{"compound": "thorium ditelluride", "space_group": "P-62m", "method": "r2SCAN+D4", "shear modulus of elasticity [GPa]": 28, "modulus of elasticity in tension [GPa]": 74}